Simulation summary

aqueous-phase [Sb(H3SiO4)(OH)2], trigonal pyramidal, singlet, ligand bound by 1 O, protonated at O ×3; ligand, in any protonation state: silicate
functional: B3LYP-D4/C-PCM with 12 explicit outer waters
mean bond length from Sb to the ligand's O: 1.998 Å
mean bond length from Sb to hydroxide: 2.027 Å
number of hydrogen bonds donated to the outer waters: 4
number of hydrogen bonds accepted from the outer waters: 5